We ran HSE on KNaSO₄ (space group P3m1, #156) and found that its calculated minimum direct band gap is 7.26 eV.

We ran HSE on Cs₂RbAlF₆ (space group Fm3̄m, #225) and found that its calculated minimum direct band gap is 8.90 eV.

When AgTiI₅ (space group I4̄, #82) is calculated with HSE, the calculated minimum direct band gap is 1.96 eV.

When RaSrPbF6 (space group Imm2) is calculated with HSE, the calculated minimum direct band gap is 6.71 eV, the calculated density is 6.33 g cm⁻³ and the E_hull (compound itself excluded from the hull) is 19 meV atom⁻¹.

When CaMg₅P₄ (space group P3̄m1, #164) is calculated with HSE, the calculated minimum direct band gap is 2.79 eV, the calculated density is 2.32 g cm⁻³ and the E_hull (compound itself excluded from the hull) is 18 meV atom⁻¹.

We ran HSE on Tl₃InCl₄ (space group R3̄m, #166) and found that its calculated minimum direct band gap is 2.32 eV.

We ran HSE on double perovskite Ba₂YSbO₆ and found that its calculated minimum direct band gap is 5.73 eV.

When β-strontium cyanamide (space group R3̄m, #166) is calculated with HSE, the calculated minimum direct band gap is 5.42 eV.

When K₂SiH₃F₃ (space group R3m, #160) is calculated with r2SCAN+rVV10, the calculated minimum direct band gap is 5.74 eV.

We ran GGA-PBEsol on NaCaP (space group Pnma) and found that its calculated minimum direct band gap is 1.58 eV.

We ran r2SCAN+rVV10 on ZnAl₂SiP₄ (space group P4̄2m, #111) and found that its calculated minimum direct band gap is 1.50 eV.

We ran HSE on rubidium aluminate (space group Fd3̄m, #227) and found that its calculated minimum direct band gap is 5.09 eV.